Calculated properties

SiHCl3 adsorbed on Si-terminated Mo5Si3(110) by detailed balance with unit sticking on rev-vdW-DF2 (remark: this method missed its lab check on binding energies) → log10(kd/s⁻¹) for desorption at 200 °C 12.2, log10(kd/s⁻¹) for desorption at 300 °C 12.8, log10(kd/s⁻¹) for desorption at 400 °C 13.1
bare, unpassivated (-111) surface of the monoclinic polymorph of HfO2, surface O atom (bonded to 2 Hf, and to C of the adsorbate; level with the adsorbate-free surface's top heavy atom) beside intact adsorbed acetylacetone (enol), coverage 0.76 × 10¹⁴ cm⁻² by r²SCAN on r²SCAN+rVV10 geometries (remark: at best metastable, as a reacted form is lower) → ground-state Bader charge of O -1.27 e, Bader charge of O with the core hole (hole charge included) -0.75 e
S-Al2CuMg, (111) surface orientation, [1-10] transport direction, no grain boundaries, purely diffuse surface scattering by r²SCAN + a Boltzmann size-effect model (remark: not checked against measurements; its bulk resistivity comes from a calculation that missed its lab check) → square-wire resistivity at 295 K and 5 nm linewidth 39.9 μΩ cm, square-wire resistivity at 295 K and 10 nm linewidth 24.0 μΩ cm, square-wire resistivity at 295 K and 20 nm linewidth 15.9 μΩ cm
(101) surface of α-cristobalite SiO2 at an initial F coverage of 4.9 nm⁻², after substitution of 2 F for each of 1.2 O atoms per nm², removal of one surface atom as SiF4(g), A = 1.63 nm² per surface cell by r²SCAN+rVV10 (remark: not checked against measurements; an upper bound) → energy required for removal at the least strongly held site found, any ligands being taken from the surface 2.33 eV
pseudomorphic Nb on V(100) by GGA-PBEsol (remark: the same calculation in r2SCAN+rVV10 missed its lab check on wetting; a layer relaxed to another structure in this method) → energy of the substrate-capped first monolayer relative to the uncapped overlayer, per film atom 0.63 eV
Si(NH2)3-N(SiH3)2 + H2SO4 reaction in water (Si–N bond breaking, silicon nitride cluster model), microsolvated by 3 additional H2O, c(preassociated etchant) = 1 mol/L, associative path by r²SCAN-D4/SMD//B3LYP-D4 (remark: this method missed its lab check) → Gibbs energy of the Si–O bond-forming transition state TS4 referenced to infinitely separated reactants at 25 °C -55.5 kJ/mol, free energy of the adduct INT4 relative to the isolated reactants at 25 °C -125.2 kJ/mol, TS5 Gibbs energy minus the sum of the isolated reactant Gibbs energies (2 H transfers, T = 25 °C) -53.4 kJ/mol, G_rel of the 5th intermediate (adduct, T = 25 °C, referenced to separated reactants) -57.5 kJ/mol, ΔG(TS6, Si–N cleavage) vs. separated reactants at 25 °C -53.2 kJ/mol, ΔGPC relative to isolated reactants (T = 25 °C) -116.7 kJ/mol
bare molybdenum(110), reaction [C5H13O2Si]* + Mo(CO)6 → [C5H13O2Si]Mo(CO)5* + CO at a full inhibitor layer of trimethoxy(propyl)silane (bound by Si(nPr)(OMe)3 → SiC5H13O2* + CH2O* + ½ H2; 2.0 per nm²), 1.54 nm² supercell, gas pressure 10 Pa by transition-state theory on rev-vdW-DF2//r²SCAN+rVV10 (remark: not checked against measurements; from a constrained structure, not a true saddle; the top may be a constrained point on the way into the layer; with estimated vibrations) → log10 of the net rate per site in s⁻¹ at 150 °C, ignoring competing reactions -7.9, log10 of the net rate per site in s⁻¹ at 250 °C, ignoring competing reactions -7.0, log10 of the net rate per site in s⁻¹ at 350 °C, ignoring competing reactions -6.3
bare ruthenium(0001), reaction Hf(NMe2)4 → C8H23HfN4* + H* (by C-H scission; Hf(NMe2)4 = tetrakis(dimethylamido)hafnium) at a full inhibitor layer of pivalic acid (bound by tBuCOOH → C5H9O2* + ½ H2; 3.8 per nm²), less one molecule per cell,, 1.57 nm² supercell, gas pressure 10 Pa by transition-state theory on r²SCAN+rVV10 (remark: not checked against measurements; assumes that the H is carried off; the inhibitors move aside, over an unknown barrier; with estimated vibrations) → log10 of the net rate per site in s⁻¹ at 150 °C, ignoring competing reactions -0.7, log10 of the net rate per site in s⁻¹ at 250 °C, ignoring competing reactions -1.8, log10 of the net rate per site in s⁻¹ at 350 °C, ignoring competing reactions -2.6
diamond cubic Si (Fd-3m), complex of Sn at a substitutional site and a Si vacancy (Sn_Si–V_Si), charge +1, spin 1/2, about C2h symmetry, nucleus: Si with 4 Si at 2.36 to 2.39 Å, 3.92 Å from the atom with the most spin, mean of 2 alike by PBEsol on HSE06 geometries (remark: sensitive to the k-mesh; the isotropic part lacks core polarization) → Si-29 contact hyperfine constant -7.45 MHz, anisotropic ²⁹Si hyperfine constant b (A∥ = a + 2b) -1.70 MHz
H dissociation step AlH(N(CH3)3)(ad) → Al(N(CH3)3)(ad) + H(ad) on the Al/Co-terminated CoAl(110) slab by rev-vdW-DF2 (remark: this method puts whole depositions too far uphill) → energy change of the surface reaction, each species adsorbed on its own -0.25 eV
clean (110) surface of tungsten, surface W atom (bonded to H and 10 W, and to C of the adsorbate; level with the adsorbate-free surface's top heavy atom; one of 3 alike) beside reacted AlMe3 (split into CH3Al (on W) and 2 × CH3 (on W)), coverage 0.88 × 10¹⁴ cm⁻² by r²SCAN on r²SCAN+rVV10 geometries (remark: other products may be lower) → ground-state Bader charge of W 0.12 e, Bader charge of W with the core hole (hole charge included) -0.46 e
free pair of neutral iron and platinum atoms, lowest-energy state found, with respect to the isolated atoms by scalar-relativistic ωB97M-V (remark: not checked against measurements; lacks spin-orbit coupling, which matters here) → interatomic potential energy U(r) at r = 1.6 Å 6.267 eV, interatomic potential energy U(r) at r = 1.8 Å 0.268 eV, interatomic potential energy U(r) at r = 2 Å -1.923 eV
gas-phase dissociation Ir(EtCp)(CO) → Ir(CO) + EtCp by ωB97M-V//ωB97X-D3(BJ) (remark: not checked against measurements; a ground state's spin is unsure) → bond cleavage energy at 0 K 3.21 eV
beta-Si3N4, B interstitial (B_i), q = +1, w/o free-carrier scattering, directional avg. by r²SCAN + T-matrix and Boltzmann transport (remark: this method missed its lab check on dopants that give free carriers; the defect's scattering is probably a little low; this method makes the pure crystal's conductivity far too high; a defect's relative effect may be much too large) → defect density required to reduce the lattice thermal conductivity by 10% at 300 K 8.1e+18 cm^-3, defect density required to reduce the lattice thermal conductivity by 50% at 300 K 1.2e+20 cm^-3
HfZrO4 (Pc), Hf-site Ge (Ge_Hf), polar orthorhombic phase, Hf and Zr in alternate (001) planes, charge 0, atom: Hf with 7 O at 2.01 to 2.30 Å, 3.7 Å from the defect by r²SCAN → ground-state Bader charge of Hf 2.66 e, change in Hf Bader charge relative to the perfect crystal -0.01 e
CFClI + H⁺ + 2e⁻ channel in the electron ionization of gas-phase CHFClI by ωB97M-V//ωB97X-D3(BJ) → 0 K thermochemical threshold energy 17.51 eV
amorphous In-Ga oxide (In:Ga = 2:1), O atom (bonded to 3 In and 1 Ga at 1.83 to 2.49 Å), defect-free, quenched sample 1 by HSE06 on r²SCAN geometries (remark: such values missed their lab check; a learned potential made the glass) → C_Q(¹⁷O) 4.11 MHz
gas-phase silyl group transfer between HfI4 and SiH4 producing Hf(SiH3)I3 and HI by PW6B95-D3(BJ)//ωB97X-D3(BJ) (remark: not checked against measurements) → enthalpy change of the reaction at 298 K 189.0 kJ/mol
the gas-phase reaction AuMe(NMe3) → AuMe + NMe3 by a collision-limit estimate on r²SCAN-D4//PBE0-D3(BJ) (remark: not checked against measurements) → maximum possible log10 k∞ at 200 °C, k∞ in s⁻¹ 2.9, maximum possible log10 k∞ at 300 °C, k∞ in s⁻¹ 5.5, maximum possible log10 k∞ at 400 °C, k∞ in s⁻¹ 7.2
the Al adatom on Al/Rh-terminated CsCl-type RhAl(211), ideal cut by r²SCAN + transition-state theory with r²SCAN vibrations (remark: this method missed its lab check on pure metals' adatoms; this ideal face wouldn't be stable in equilibrium) → log10 of the defect diffusion coefficient along [01-1] in cm²/s at 300 °C -13.8
gas-phase reaction P(OiPr)3 + NH3 → P(NH2)(OiPr)2 + iPrOH by transition-state theory on r²SCAN-D4//PBE0-D3(BJ) (remark: not checked against measurements; the barrier from the reactants' complex may be much higher) → decadic logarithm of the rate per molecule (s⁻¹) at T = 200 °C with 100 Pa of the co-reactant -20.5, decadic logarithm of the rate per molecule (s⁻¹) at T = 300 °C with 100 Pa of the co-reactant -16.6, decadic logarithm of the rate per molecule (s⁻¹) at T = 400 °C with 100 Pa of the co-reactant -13.8
cyclo[C(CH2CH3)(SiH)CHCHCHCH]* → cyclo[C(CH2CH3)(Si)CHCHCHCH]* + H* on Ni-terminated δ-Ni2Si(100) (axes b < a < c) by rev-vdW-DF2 (remark: this method missed its lab check) → activation energy (Ea) relative to the adsorbed reactant state 0.03 eV
loss of Br⁻ from the loosely bound RuBr2(CO)4⁻ complex to give RuBr(CO)4 in the gas phase by ωB97M-V//ωB97X-D3(BJ) (remark: not checked against measurements) → energy of dissociation at 0 K 1.12 eV
amorphous Ga-Zn mixed oxide with a molar Ga-to-Zn ratio of 1:5, H atom (neighbours Zn at 1.73 Å (which has 4 O), Zn at 1.79 Å (4 O); nearest O at 2.27 and 2.48 Å) with the most spin in its sphere at interstitial H (charge 0; as H on metal; nearest metals Zn at 1.7 Å, Zn at 1.8 Å, Zn at 2.4 Å, Zn at 2.7 Å and Zn at 3.4 Å) by HSE06 on r²SCAN geometries (remark: a learned potential made the glass; the structure isn't a minimum in HSE06; this form is never the stable one in HSE06) → s-projected atomic spin population (PAW sphere) 0.195 electrons
an isolated pair of neutral Cs and Pt atoms, lowest electronic state found, classical scattering by the repulsive part of the potential, Cs striking Pt at rest, by laboratory energy by scalar-relativistic r²SCAN (remark: not checked against measurements) → nuclear stopping cross-section Sn(E) at E = 168 eV 463 eV Å², nuclear stopping cross-section Sn(E) at E = 504 eV 937 eV Å², nuclear stopping cross-section Sn(E) at E = 1681 eV 1840 eV Å², nuclear stopping cross-section Sn(E) at E = 5044 eV 3100 eV Å²
wurtzite GaN, complex of Ga-site Al and a vacancy on the Ga sublattice (Al_Ga–V_Ga), charge -2, spin 1/2, about C1 symmetry, nucleus: Al with 4 N at 1.80 to 1.92 Å, part of the defect, 3.88 Å from the atom with the most spin by DD-PBE0 on HSE06 geometries (remark: the isotropic part lacks core polarization) → isotropic component of the aluminum-27 hyperfine interaction -1.16 MHz, ²⁷Al anisotropic hyperfine constant b (A∥ = a + 2b) 0.29 MHz
SiGe (F-43m) with 6.25% of the Ge atoms replaced by In (1.5×10²¹ cm⁻³), long-range-ordered alloy, regularly spaced neutral dopants, constrained to the pristine r2SCAN cell, no SO coupling by r²SCAN (remark: the same calculation in HSE06 missed its lab check) → optical effective mass of the undoped host at the same hole concentration in the rigid-band approximation 0.347 mₑ, bare plasma energy for the same number of holes in the rigid bands of the undoped host 2.41 eV
CH2F + O⁺ + 2e⁻ channel in the electron ionization of gas-phase CH2FO, parent molecule: fluoromethoxy radical by PBE0-D3(BJ)//ωB97X-D3(BJ) (remark: not checked against measurements) → 0 K thermochemical threshold energy 18.24 eV
glassy InGaZnO4, metal atom (of those within 4 Å) whose 1s level changes most at an O vacancy (charge +2) by HSE06 on r²SCAN geometries (remark: such values missed their lab check; a learned potential made the glass; some sites include a lasting rearrangement of the glass) → average absolute value of e²qQ/h (C_Q) for ⁷¹Ga at 11 such sites occupied by gallium 32.8 MHz, lower end of the range of unsigned ⁷¹Ga quadrupole couplings C_Q at 11 such gallium sites 10.8 MHz, upper end of the range of unsigned ⁷¹Ga quadrupole couplings C_Q at 11 such gallium sites 68.7 MHz, 1σ dispersion of the absolute quadrupole coupling constant C_Q of gallium-71 over 11 sites occupied by gallium 22.0 MHz
Ru at the Σ5 (310)[001] symmetric tilt grain boundary in fcc Rh, substituting for Rh, 4.38 solute atoms per nm² by LAK + Landauer transport (remark: the same calculation in r2SCAN missed its lab check on pure metals' clean boundaries; may not be converged) → segregation-induced change in GB specific resistance 0.047 fΩ m², RA 0.549 fΩ m², R̄ 56.7 %, area-normalized Landauer conductance 1.033 ×10¹⁵ S/m²
amorphous mixed oxide of indium, gallium and zinc in the atomic proportions 4:2:3, In atom (with a share of the trapped electrons; neighbours O at 2.16, 2.18, 2.25 and 2.38 Å; nearest metal Zn at 2.70 Å; 5.1 Å from the defect) at interstitial H (charge -1; as a hydroxyl; nearest metals In at 2.4 Å, In at 2.5 Å, Ga at 2.9 Å, Ga at 2.9 Å and In at 3.1 Å) by LAK ΔSCF on r²SCAN geometries (remark: not checked against measurements; a learned potential made the glass; it may ionize in a larger cell; metals trap two of the electrons, and in HSE06 such forms are almost never as stable as charge +1; includes a lasting rearrangement of the glass; without the cell's charged background, about 0.2 eV higher per unit of positive charge) → ΔEB(In 3d) with respect to the pristine-film In average -0.88 eV
anatase-phase TiO2 in which tin replaces 1 of the titanium atoms in 16 formula units, stress-free, space group P-4m2, the ideal anatase cell's axes a ≤ b, single domain at 0 K and fixed strain by DFT-LDA (remark: the same calculation in r2SCAN+rVV10 missed its lab check) → average static dielectric constant 42.5, εa(0) 51.0, static dielectric tensor component εbb 51.0, static dielectric constant along c 25.4